According to r2SCAN meta-GGA, Ca3PbN (space group Pm-3m) has a highest magnetic moment on any atom of 0.20 μB, a net magnetization of 0.05 T and an absolute value of the spin polarization at EF of 35 %.